Computed values

Ni2VSe4 (C2/m) / DFT-r2SCAN / N(EF) 0.35 per eV per atom
Ge7Si25 (P1) / r2SCAN + SOC / spin-orbit split-off energy 0.10 eV / spin splitting of the valence band 0.00 meV / spin splitting ΔCB 0.00 meV
Pd4Au (Immm) / DFT-r2SCAN / N(EF) 1.26 per eV per atom
Zr2V3Si (P63/mmc) / DFT-r2SCAN / occupation n_4d per Zr atom 3.1 / band center ε_4d − EF of occupied Zr states -1.50 eV / occupation n_3d per V atom 3.9 / band center ε_3d − EF of occupied V states -1.29 eV / occupation n_3p per Si atom 3.2 / band center ε_3p − EF of occupied Si states -3.14 eV
Zr3MoMn8 (P1) / DFT-r2SCAN / local magnetic moment on Mo 0.15 μB
AgMn3Cr8S16 (R3m) / DFT-r2SCAN / stiffness matrix element C11 133 GPa / stiffness matrix element C12 70.4 GPa / stiffness matrix element C13 67.5 GPa / stiffness matrix element C33 134 GPa / stiffness matrix element C44 26.9 GPa / stiffness matrix element C14 -4.5 GPa
Sc3Hf2N4 (C2/m) / DFT-r2SCAN / ε2^inter(3 eV) 5.0 / ε2^inter(5 eV) 5.1
SnF4 (P21/c) / r2SCAN+rVV10 shifted to the HSE06 gap / static refractive index n(0) 1.50 / high-frequency relative permittivity 2.25 / refractive index at 589 nm 1.51 / Δn (long-wavelength limit) 0.046 / Δn at 589 nm 0.049 / reciprocal dispersive power 68
CaAl2 (P63/mmc) / DFT-r2SCAN / Al quadrupolar coupling magnitude 5.21 MHz / highest NQR transition frequency for Al 1.56 MHz
BaGaSbS4 (P21/m) / r2SCAN + SOC / r²SCAN bandgap including SOC 2.44 eV
B32 LiIn / DFT-r2SCAN / In 5s PDOS at EF (states/eV/In atom) 0.091 / In 5p PDOS at EF (states/eV/In atom) 0.13
CrNi (P4/mmm) / DFT-r2SCAN / occupation n_3d per Cr atom 5.1 / band center ε_3d − EF of occupied Cr states -2.09 eV / occupation n_3d per Ni atom 8.8 / band center ε_3d − EF of occupied Ni states -2.17 eV